formula, system, functional, remark, thermodynamic charge transition level ε(+2/0) referenced to the GaN valence band maximum [eV]
N vacancy with added H near the interface of pseudomorphic Al0.25Ga0.75N on GaN(0001), "distance from interface 1 1.6 Å, within GaN, (0001) Ga-face in contact with Al0.25Ga0.75N", HISS, one site in one model; the passivant doesn't stay bonded at the defect; the same calculation in HSE06 missed its lab check, 2.76
an O vacancy near the interface of Al2O3 on GaN(0001), "3.6 Å into the amorphous Al2O3 from interface 1, the Ga face, (0001), of GaN against Al2O3, at a site bonded to 3 Al", TASK, one site in one model; a lower structure may be missing; the same calculation in HSE06 missed its lab check, 2.36